Calculated properties

## thermal ALD of HfSi with HfCl4 precursor followed by SiH4 co-reactant on HfSi(210) (Si termination, cell with b < c < a), doses: 10 Pa for 2 s then 100 Pa for 10 s, with 5 s purges
a mean-field microkinetic model on rev-vdW-DF2 (worse than guessing on published processes) results
remark: this model missed its lab check; no growth of HfSi; that may be false, as this functional puts deposition too far uphill
net Hf growth per cycle (100 °C): 0.00 atoms/nm²
net Si growth per cycle (100 °C): 0.00 atoms/nm²
net Hf growth per cycle (200 °C): 0.00 atoms/nm²
net Si growth per cycle (200 °C): 0.00 atoms/nm²
net Hf growth per cycle (300 °C): 0.00 atoms/nm²
net Si growth per cycle (300 °C): 0.00 atoms/nm²